Calculated properties

N2H8AtCl in F-43m
functional: hybrid DFT (HSE06)
calculated minimum direct band gap: 4.680 eV